Simulation summary

We ran transition-state theory on HSE06-D3(BJ)//r2SCAN+rVV10 (no better than guessing on published processes) on the initial uptake of HfCl4 after the inhibitor acetic acid (100 Pa; a full layer wherever it stays) on amorphous Si3N4 bearing 4.3 NH2 and 4.3 NH nm⁻² compared with amorphous SiO2 bearing 4.1 OH nm⁻² (precursor partial pressure 10 Pa) (remark: r2SCAN+rVV10 missed its lab check on sticking probabilities; first steps on ideal surfaces, not a film's selectivity; one patch of a glass that a learned potential made; the limits are for a further step that takes 1 s or no time; the slab has a lower form; this approach missed its lab check on selectivity; uptake on Si3N4 may be too high; uptake on SiO2 may be too low) and found that its lower bound on log10 of the Si3N4:SiO2 uptake-rate ratio at 150 °C is 0.0, its lower bound on log10 of the Si3N4:SiO2 uptake-rate ratio at 250 °C is -3.6, its upper limit of log10 of the uptake rate on Si3N4 over that on SiO2 at 150 °C is 3.6 and its upper limit of log10 of the uptake rate on Si3N4 over that on SiO2 at 250 °C is 3.8.